DFT results

ordered Mg₀.₃₇₅Zn₀.₆₂₅S₀.₆₂₅Se₀.₃₇₅ (space group P3m1), neutral Zn vacancy (V(Zn)) (site 1 of 5), 64-atom cell by r2SCAN meta-GGA → mean radial shift ⟨Δr⟩ of the defect's first neighbours (negative if inward) -0.100 Å, greatest distance moved by any host atom 0.193 Å